{"formula": "W₂V₂TaSi₁₀", "sg": "I4/mmm, no. 139", "xc": "r2SCAN", "Ta 5d projected DOS at the Fermi level (states/eV per Ta atom)": 0.44, "V 3d projected DOS at the Fermi level (states/eV per V atom)": 0.82, "W 5d projected DOS at the Fermi level (states/eV per W atom)": 0.40, "Si 3p projected DOS at the Fermi level (states/eV per Si atom)": 0.062}
{"formula": "FeNp", "sg": "Fd3̄m, no. 227", "xc": "r2SCAN", "Np 6d projected DOS at the Fermi level (states/eV per Np atom)": 0.097, "Np 5f projected DOS at the Fermi level (states/eV per Np atom)": 1.04, "Fe 3d projected DOS at the Fermi level (states/eV per Fe atom)": 0.34}
{"formula": "SrY3Fe4O12", "sg": "Pm", "xc": "r²SCAN+U", "Sr 4d projected DOS at the Fermi level (states/eV per Sr atom)": 0.009, "Y 4d projected DOS at the Fermi level (states/eV per Y atom)": 0.013, "Fe 3d projected DOS at the Fermi level (states/eV per Fe atom)": 0.19, "O 2p projected DOS at the Fermi level (states/eV per O atom)": 0.16}
{"formula": "Sc3ZrSb4", "sg": "Cmmm", "xc": "r²SCAN+rVV10", "Sc 3d projected DOS at the Fermi level (states/eV per Sc atom)": 0.36, "Zr 4d projected DOS at the Fermi level (states/eV per Zr atom)": 0.81, "Sb 5s projected DOS at the Fermi level (states/eV per Sb atom)": 0.003, "Sb 5p projected DOS at the Fermi level (states/eV per Sb atom)": 0.093}
{"formula": "PrMgNi4", "sg": "F-43m", "xc": "r2SCAN", "Pr 5d projected DOS at the Fermi level (states/eV per Pr atom)": 0.24, "Ni 3d projected DOS at the Fermi level (states/eV per Ni atom)": 0.65}
{"formula": "GaMoTiC", "sg": "P6̄m2, no. 187", "xc": "r2SCAN", "Ti 3d projected DOS at the Fermi level (states/eV per Ti atom)": 0.75, "Mo 4d projected DOS at the Fermi level (states/eV per Mo atom)": 0.77, "Ga 4s projected DOS at the Fermi level (states/eV per Ga atom)": 0.017, "Ga 4p projected DOS at the Fermi level (states/eV per Ga atom)": 0.23, "C 2p projected DOS at the Fermi level (states/eV per C atom)": 0.077}
{"formula": "Fe₂Mn₃Ge₃", "sg": "P6₃/mcm, no. 193", "xc": "r2SCAN", "Mn 3d projected DOS at the Fermi level (states/eV per Mn atom)": 0.44, "Fe 3d projected DOS at the Fermi level (states/eV per Fe atom)": 0.67, "Ge 4s projected DOS at the Fermi level (states/eV per Ge atom)": 0.046, "Ge 4p projected DOS at the Fermi level (states/eV per Ge atom)": 0.16}
{"formula": "Cu₂CoY₈", "sg": "C2/m, no. 12", "xc": "r2SCAN", "Y 4d projected DOS at the Fermi level (states/eV per Y atom)": 0.69, "Co 3d projected DOS at the Fermi level (states/eV per Co atom)": 0.26, "Cu 3d projected DOS at the Fermi level (states/eV per Cu atom)": 0.068}
{"formula": "InPd₄Ca₂As₃", "sg": "P4̄m2, no. 115", "xc": "r2SCAN", "Ca 3d projected DOS at the Fermi level (states/eV per Ca atom)": 0.32, "Pd 4d projected DOS at the Fermi level (states/eV per Pd atom)": 0.39, "In 5s projected DOS at the Fermi level (states/eV per In atom)": 0.11, "In 5p projected DOS at the Fermi level (states/eV per In atom)": 0.39, "As 4s projected DOS at the Fermi level (states/eV per As atom)": 0.045, "As 4p projected DOS at the Fermi level (states/eV per As atom)": 0.56}
{"formula": "CrInSe₂", "sg": "R3m, no. 160", "xc": "r2SCAN", "In 5s projected DOS at the Fermi level (states/eV per In atom)": 0.040, "In 5p projected DOS at the Fermi level (states/eV per In atom)": 0.18, "Cr 3d projected DOS at the Fermi level (states/eV per Cr atom)": 0.15, "Se 4p projected DOS at the Fermi level (states/eV per Se atom)": 0.090}
{"formula": "Sn₂Zn₃La₃", "sg": "Cmcm, no. 63", "xc": "r2SCAN", "La 5d projected DOS at the Fermi level (states/eV per La atom)": 1.14, "La 4f projected DOS at the Fermi level (states/eV per La atom)": 0.062, "Zn 3d projected DOS at the Fermi level (states/eV per Zn atom)": 0.010, "Sn 5s projected DOS at the Fermi level (states/eV per Sn atom)": 0.010, "Sn 5p projected DOS at the Fermi level (states/eV per Sn atom)": 0.14}
{"formula": "Sn₃Ir₂RhY₃", "sg": "P6̄2m, no. 189", "xc": "r2SCAN", "Y 4d projected DOS at the Fermi level (states/eV per Y atom)": 0.49, "Rh 4d projected DOS at the Fermi level (states/eV per Rh atom)": 0.40, "Ir 5d projected DOS at the Fermi level (states/eV per Ir atom)": 0.45, "Sn 5s projected DOS at the Fermi level (states/eV per Sn atom)": 0.014, "Sn 5p projected DOS at the Fermi level (states/eV per Sn atom)": 0.44}
{"formula": "PtPdCo", "sg": "Cmcm, no. 63", "xc": "r2SCAN", "Co 3d projected DOS at the Fermi level (states/eV per Co atom)": 0.87, "Pd 4d projected DOS at the Fermi level (states/eV per Pd atom)": 0.50, "Pt 5d projected DOS at the Fermi level (states/eV per Pt atom)": 0.39}
{"formula": "Al₃CuIr₂Sc₃", "sg": "P6̄2m, no. 189", "xc": "r2SCAN", "Sc 3d projected DOS at the Fermi level (states/eV per Sc atom)": 0.75, "Ir 5d projected DOS at the Fermi level (states/eV per Ir atom)": 0.50, "Cu 3d projected DOS at the Fermi level (states/eV per Cu atom)": 0.11, "Al 3p projected DOS at the Fermi level (states/eV per Al atom)": 0.56}
{"formula": "BiRhSr", "sg": "P2₁/m, no. 11", "xc": "r²SCAN+rVV10", "Sr 4d projected DOS at the Fermi level (states/eV per Sr atom)": 0.19, "Rh 4d projected DOS at the Fermi level (states/eV per Rh atom)": 0.59, "Bi 6s projected DOS at the Fermi level (states/eV per Bi atom)": 0.003, "Bi 6p projected DOS at the Fermi level (states/eV per Bi atom)": 0.41}
{"formula": "Dy2Rh3Si5", "sg": "C2/c", "xc": "r2SCAN", "Dy 5d projected DOS at the Fermi level (states/eV per Dy atom)": 0.44, "Rh 4d projected DOS at the Fermi level (states/eV per Rh atom)": 0.48, "Si 3p projected DOS at the Fermi level (states/eV per Si atom)": 0.21}